[r²SCAN+rVV10] ordered Rb₀.₅Na₀.₅HgBr₃ in R3̄, no. 148: in-plane (ab) hole effective mass = 2.5 m_e
[r2SCAN] Ca₂SiS₄ in Fddd, no. 70: hole eff. mass (a direction) = 0.80 m_e, b-axis hole effective mass = 1.1 m_e, c-axis hole effective mass = 1.1 m_e